Task: estimate the r2SCAN meta-GGA result for interstitial oxygen near the interface of SiO2 with Si0.75Ge0.25(001) pseudomorphically strained to Si (3.7 Å into amorphous SiO2 from interface 2, bonded to 1 O + 1 Si at charge 0 and to 2 Si at charge -2) (remark: one site in one model; the defect moves or rebonds away from this site; its depth differs with its charge; the same calculation in HSE06 missed its lab check).
Answer: ε(-1/-2) − E_VBM, Si0.75Ge0.25 0.30 eV